Simulation summary

τ-MnAl (space group P4/mmm); DFT-r2SCAN; mean formation energy of a set of vacancies 1.84 eV
AcAl2 (space group I4_1/amd); DFT-r2SCAN; mean formation energy of a set of vacancies 2.09 eV
WRe2Rh3 (space group Pmma); DFT-r2SCAN; mean formation energy of a set of vacancies 3.04 eV
NbCoAl (space group Pnma); DFT-r2SCAN; mean formation energy of a set of vacancies 2.71 eV
Sc2Fe3Al (space group P6_3/mmc); DFT-r2SCAN; mean formation energy of a set of vacancies 2.46 eV
ScNb2Tc2 (space group R-3m); DFT-r2SCAN; mean formation energy of a set of vacancies 3.07 eV
ScMgAu2 (space group Fm-3m); DFT-r2SCAN; mean formation energy of a set of vacancies 1.22 eV
Sc2NbSi2 (space group P4/mbm); DFT-r2SCAN; mean formation energy of a set of vacancies 2.79 eV
Hf2TaGe2 (space group P4/mbm); DFT-r2SCAN; mean formation energy of a set of vacancies 2.75 eV
ScCoGa5 (space group P4/mmm); DFT-r2SCAN; mean formation energy of a set of vacancies 0.83 eV
ScZrCoNi2ZnSb3 (space group P3m1); r2SCAN+rVV10; mean formation energy of a set of vacancies 1.83 eV
TaNi5 (space group Cmmm); DFT-r2SCAN; mean formation energy of a set of vacancies 1.64 eV